Simulation summary

Cu8InSn2 in C2/m | DFT (PBEsol) | density of states within about 0.4 eV of the Fermi level 0.297 states/eV per atom
Pd5AuAgIn5 in Cm, (100)-plane biaxial strain: +1%, cell clamped out of plane | WC | density of states within about 0.4 eV of the Fermi level 0.390 states/eV per atom
CsBrF6 (cesium hexafluorobromate(V)) in R-3m, +3% uniaxial deformation along [0001], cell otherwise fixed | HSE06 hybrid DFT | computed band gap 5.3 eV
BaSrIn4O8 in Pm, P = 12 GPa | DFT (PBEsol) | volume 14 Å³/atom
HfV2TiN2 in Pm | DFT (PBEsol) (remark: doubtful: the cell's symmetry or starting geometry may have kept it from a lower structure) | volume 12 Å³/atom
Ba3GeSe4 in P4/mmm | r2SCAN meta-GGA | computed band gap 1.4 eV
InGa4P5 in Cm | r2SCAN meta-GGA | formation energy -0.5 eV/atom
HfAu5Zn4 in P4/mmm | MACE-MPA-0 (machine-learned potential) | bulk modulus 119 GPa
Ti3Pd4Si4 in Immm | OFR2 | density of states within about 0.4 eV of the Fermi level 0.563 states/eV per atom
Sb4TeSe3I4 in P3m1 | rVV10 | lowest optical phonon at the zone centre (negative if imaginary) 49.47 cm⁻¹
Cs3AsO4 (caesium arsenate) in Imm2 | AM05 | computed smallest direct gap 3.431 eV
SrAg4Ge3 in P4/mmm, in the unit cell of SrZn4Ge3 | HSE06 hybrid DFT | density of states within about 0.2 eV of the Fermi level 0.298 states/eV per atom
LaCoAl6 in P4/mmm | PBEsol+DMFT | largest lasting moment of a d shell in the paramagnet 0.136 μB | largest instantaneous moment of a d shell 1.308 μB | mass enhancement of the quasiparticles 1.121
T′-La2CuO4 in I4/mmm, +1.6% biaxial strain in the (100) plane | r2SCAN meta-GGA | lattice constant c 12.80 Å | density 6.587 g/cm³ | mean distance to the nearest neighbour 2.208 Å | shortest distance from O to its first shell of neighbours 1.969 Å | longest distance from O to its first shell of neighbours 2.388 Å | strain normal to the (100) plane -1.378 %; vs observed: unstrained La2CuO4 (Cmce): density 7.03 g/cm³ (single crystal, annealed in N2); unstrained La2CuO4 (tetragonal K2NiF4 type, I4/mmm): a = 3.778, c = 13.093 Å
MnGa2Se4 (manganese selenogallate) in I-4, [001] axis strained uniaxially by +0.5% | DFT (PBEsol) | onset of strong absorption (10 per μm) 2.222 eV | reflectance at 589 nm 32.93 % | refractive index at 589 nm 3.672 | extinction coefficient at 589 nm 0.266 | refractive index at 193 nm 1.860 | extinction coefficient at 193 nm 1.999
CaFeSb2 in P4/nmm, P = 2 GPa | DFT (PBEsol) | net magnetic moment 0.0 μB/atom